DFT results

Within r2SCAN ΔSCF on r2SCAN+rVV10 geometries, an O atom (bonded to V; accepting an H bond from O) of intact adsorbed VOCl3 on α-cristobalite SiO$_{2}$(101) with 4.9 Q³ silanols/nm² (0.61 nm⁻² coverage) (remark: not checked against measurements) is found to have a ΔE$_{B}$(O 1s) relative to V-bonded O in VOCl$_{3}$ gas of -0.89 eV, an initial-state O 1s chemical shift referenced to V-bonded O in the free VOCl$_{3}$ molecule of -0.05 eV and a core-hole screening part of the O 1s CLS relative to O bonded to V in an isolated VOCl$_{3}$ molecule of -0.84 eV.

An O atom (neighbours Zn at 2.02 Å (which has 3 O), Zn at 2.10 Å (4 O), Zn at 2.11 Å (5 O), In at 2.17 Å (5 O); 2.53 Å from the defect) at an O vacancy holding two H (charge 0; as two H on metals; the missing O was bonded to 1 In and 3 Zn; nearest metals Zn at 2.1 Å, Zn at 2.1 Å, Zn at 2.3 Å, In at 2.3 Å and Zn at 3.2 Å) in a-In-Zn-O (cation ratio In:Zn = 1:3) was studied in r2SCAN ΔSCF (remark: not checked against measurements; a learned potential made the glass), where its ΔE$_{B}$(O 1s) with respect to the pristine-film O average equals -0.41 eV.